DFT results

compound & symmetry & system & method & result \\
\hline
scheelite-type O$_4$ScV & I4$_1$/a & +2% biaxial strain parallel to (110) & DFT-PBEsol & frequency of the lowest Γ-point optical mode (negative values denote imaginary frequencies) 160.3 cm^-1; average high-frequency dielectric constant 6.130; n$_∞$ (orientational average) 2.476 \\
NaO$_2$Sc & P6$_3$/mmc & - & PET-OMat-S (machine-learned potential) & direction-averaged lattice contribution to the thermal conductivity at room temperature 9.620 W m⁻¹ K⁻¹; lattice contribution to the thermal conductivity normal to the c axis at room temperature 11.65 W m⁻¹ K⁻¹; c-axis phonon thermal conductivity κ$_{ph}$ at room temperature 5.564 W m⁻¹ K⁻¹; lattice thermal conductivity (κ$_{xx}$ + κ$_{yy}$ + κ$_{zz}$)/3 at room temperature with one isotope per element 9.623 W m⁻¹ K⁻¹ \\
ordered CdSe$_{0.5}$Te$_{0.5}$ & R3m & - & PBEsol0 & calculated band gap 1.6 eV \\
SnPtTe4 & P2/m & - & DFT-PBEsol & compression modulus 59 GPa \\